DFT results

According to HISS, a Si vacancy near the interface of HfO2 on Si(001) (1.7 Å into the Si from interface 1, the upper (001) face of Si against HfO2, at a site bonded to 4 Si) (remark: one site in one model; shallow levels aren't counted; the defect moves or rebonds away from this site; includes a wider rearrangement of the stack) has a thermodynamically stable charge state for E_F at the Si CBM of 0.00 e.